Computed values

[PBEsol] ordered W0.5Mo0.5N in P3m1, trigonal: bulk modulus = 301 GPa
[PET-OMat-S (machine-learned potential)] ordered ScAs0.25P0.75 in Pm-3m, cubic: bulk modulus = 93 GPa
[SevenNet-0 (machine-learned potential)] ordered Mg0.6Zn0.2Cd0.2O in P2/m, monoclinic: bulk modulus = 152 GPa
[PET-MAD-S 1.6 (machine-learned potential)] YScN2 in P4/mmm, tetragonal: bulk modulus = 162 GPa
[PET-OMat-S (machine-learned potential)] TiNbCN in I-4m2, tetragonal: bulk modulus = 273 GPa
[LDA] antiferrodistortive SrTiO3: bulk modulus = 198 GPa [measured: SrTiO3 (perovskite, Pm-3m): bulk modulus 178.7 GPa (isothermal)]
[GFN1-xTB (tight binding)] ordered InP0.6As0.4 in Cm, monoclinic: bulk modulus = 61 GPa
[PBE] LaYAl6 in P-6m2, hexagonal: bulk modulus = 67 GPa
[SevenNet-0 (machine-learned potential)] ordered GaAs0.8Sb0.2 in R3m, rhombohedral: bulk modulus = 52 GPa
[PBE] MnCoCuAl in P4mm, tetragonal (remark: not the ground state): bulk modulus = 141 GPa
[optB86b-vdW] zinc-blende SiGe in F-43m: bulk modulus = 76 GPa
[SevenNet-0 (machine-learned potential)] Ga5Al3N3SbAs4 in P3m1, trigonal: bulk modulus = 65 GPa
[PBE] ordered NiS0.5Se0.5 in P-6m2, hexagonal: bulk modulus = 126 GPa
[PW91] Cu: bulk modulus = 152 GPa [measured: bulk modulus 137 GPa (300 K)]
[PET-OMat-S (machine-learned potential)] Li6VBr2Cl6 in Fm-3m, cubic: bulk modulus = 24 GPa
[PET-OMat-S (machine-learned potential)] Hf2TaW2C5 in C2/m, monoclinic: bulk modulus = 282 GPa